With GFN1-xTB (tight binding), we obtain for Al4PAs2Sb [I-42m] (+1% uniaxial strain along [100]) a lowest optical-branch frequency at the BZ center (negative for an imaginary mode) of 44.43 1/cm.

Calculations on RbKCa2P2 [P4mm] (on the lattice of RbKCa2As2) with PBEsol yield a lowest optical-branch frequency at the BZ center (negative for an imaginary mode) of 41.95 1/cm.

With r2SCAN+D3(BJ), we obtain for MgCu$_2$SiS$_4$ [I$\bar{4}$2m, no. 121] (+2.25% biaxial strain parallel to (001)) a lowest optical-branch frequency at the BZ center (negative for an imaginary mode) of 87.89 1/cm, an orientationally averaged electronic relative permittivity ε$_r$,∞ of 6.083, a n$_∞$ (orientational average) of 2.466 and a linear birefringence (e-ray index minus o-ray index) of 0.038.

Calculations on Ta$_5$W [P$\bar{3}$m1, no. 164] (at 8 GPa) with SevenNet-l3i5 (machine-learned potential) yield a lowest optical-branch frequency at the BZ center (negative for an imaginary mode) of 86.58 1/cm.

With PBEsol, we obtain for NaAgAsCl$_6$ [C2, no. 5] a lowest optical-branch frequency at the BZ center (negative for an imaginary mode) of 39.21 1/cm.

Calculations on InB$_4$NAs$_4$ [R3m, no. 160] (-2.4% biaxial strain parallel to (10$\bar{1}$0)) with r²SCAN yield a lowest optical-branch frequency at the BZ center (negative for an imaginary mode) of 63.69 1/cm.

With SevenNet-0 (machine-learned potential), we obtain for YRu$_2$P$_2$ [I4/mmm, no. 139] a lowest optical-branch frequency at the BZ center (negative for an imaginary mode) of 32.91 1/cm.

Calculations on MgCd$_2$Hg$_2$Te$_5$ [I$\bar{4}$m2, no. 119] with PBEsol yield a lowest optical-branch frequency at the BZ center (negative for an imaginary mode) of 20.32 1/cm.

Calculations on In$_2$AlSbAs$_2$ [P3m1, no. 156] with r²SCAN yield a lowest optical-branch frequency at the BZ center (negative for an imaginary mode) of 34.87 1/cm, an isotropic average of the lattice thermal conductivity tensor at 300 K of 11.54 W/mK, a 300 K lattice thermal conductivity (LTC) transverse to the c axis of 12.88 W/mK and an average lattice thermal conductivity of the isotopically pure crystal at 300 K of 11.57 W/mK.

With LDA, we obtain for Sc$_3$Bi$_2$S [Immm, no. 71] a lowest optical-branch frequency at the BZ center (negative for an imaginary mode) of 50.28 1/cm.

Calculations on ZrVCu [Imma, no. 74] with PBEsol yield a lowest optical-branch frequency at the BZ center (negative for an imaginary mode) of 95.31 1/cm.

With PBEsol, we obtain for In$_4$AlN$_4$Sb [R3m, no. 160] a lowest optical-branch frequency at the BZ center (negative for an imaginary mode) of 35.32 1/cm.